Computed values

RPBE//rev-vdW-DF2 run on adsorbed SiH2I on Si-terminated Mo3Si(110) carrying 14.8 pre-adsorbed F per nm², slab area 1.35 × 10⁻¹⁴ cm² per cell (remark: the same calculation in rev-vdW-DF2 missed its lab check on clean surfaces; the surface itself rearranges; the layer rearranges into a lower form than its reference; an adsorbed state may be short-lived; the layer has a lower arrangement that the search missed; may include a further rebuilding of the surface; the clean surface was searched harder than the layer) finished: ΔE_ads relative to the clean surface (positive = weaker adsorption) = 1.76 eV
optB88-vdW//rev-vdW-DF2 run on SiH3Cl adsorbed on Si-terminated IrSi(011) (axes b < a < c) precovered with 4.4 PF3 per nm², slab area 1.57 × 10⁻¹⁴ cm² per cell (remark: the same calculation in rev-vdW-DF2 missed its lab check on clean surfaces; an adsorbed state may be short-lived) finished: ΔE_ads relative to the clean surface (positive = weaker adsorption) = 0.03 eV
rev-vdW-DF2 run on SiH3Cl adsorbed on Ni/Si-terminated NiSi(111) precovered with 1.9 (EtCp) per nm², 1.54 nm² cell (remark: this method missed its lab check on clean surfaces; an adsorbed state may be short-lived; the clean surface's cell may differ in width; it binds differently on the clean surface) finished: ΔE_ads relative to the clean surface (positive = weaker adsorption) = -0.22 eV
r2SCAN+rVV10//rev-vdW-DF2 run on SiH3N(CH3)2 on nickel-terminated δ-Ni2Si(100) (axes b < a < c) with a pre-existing N(CH3)2 coverage of 3.8 per nm², slab area 1.05 × 10⁻¹⁴ cm² per cell (remark: the same calculation in rev-vdW-DF2 missed its lab check on clean surfaces; the surface itself rearranges; the layer rearranges into a higher form than its reference, and a lower one may exist; an adsorbed state may be short-lived; it may split as it lands) finished: ΔE_ads relative to the clean surface (positive = weaker adsorption) = 0.79 eV
r2SCAN+rVV10//rev-vdW-DF2 run on AlCl3 adsorbed on Al-terminated θ-CuAl2(001) precovered with 2.2 dmap per nm², 1.83 nm² cell, dmap: 1-dimethylamino-2-propoxide (remark: the same calculation in rev-vdW-DF2 missed its lab check on clean surfaces; the surface itself rearranges; the layer rearranges into a higher form than its reference, and a lower one may exist; the clean surface's cell may differ in width) finished: ΔE_ads relative to the clean surface (positive = weaker adsorption) = -0.40 eV
rev-vdW-DF2 run on AlCl3 adsorbed on Al/Co-terminated CoAl(110) precovered with 3.3 PF3 per nm², 0.91 nm² cell (remark: this method missed its lab check on clean surfaces; an adsorbed state may be short-lived; it may split as it lands) finished: ΔE_ads relative to the clean surface (positive = weaker adsorption) = 0.04 eV
rev-vdW-DF2 run on COOH on C6H6-precovered Mo(110) (1.7 C6H6/nm²), slab area 1.75 × 10⁻¹⁴ cm² per cell (remark: this method missed its lab check on clean surfaces; the clean surface's cell may differ in width) finished: ΔE_ads relative to the clean surface (positive = weaker adsorption) = -0.05 eV
r2SCAN+rVV10//rev-vdW-DF2 run on adsorbed SiH2I2 on Si-terminated TaSi2(10-12) carrying 15.7 pre-adsorbed F per nm², slab area 1.53 × 10⁻¹⁴ cm² per cell (remark: the same calculation in rev-vdW-DF2 missed its lab check on clean surfaces; the surface itself rearranges; it may split as it lands; an adsorbed state may be short-lived; the layer has a lower arrangement that the search missed; the search may have missed a lower arrangement of the layer; may include a further rebuilding of the surface; it binds differently on the clean surface) finished: ΔE_ads relative to the clean surface (positive = weaker adsorption) = 0.60 eV